Calculations on In3GaSb4Se4 (space group Cm) with HSE06+D3(BJ) yield a reciprocal of the direction-averaged inverse hole effective mass of 0.613 m_e, a G_H of 13.90 GPa, an isotropic Young's modulus in the Voigt–Reuss–Hill (VRH) scheme of 35.40 GPa, a highest Gamma-point phonon wavenumber of the calculated cell of 248.3 cm⁻¹, an energy relative to the composition-weighted average of InSbSe and GaSbSe in their Pm forms of 5.898 meV atom⁻¹ and a Voigt-Reuss-Hill Poisson ratio ν_VRH of 0.273.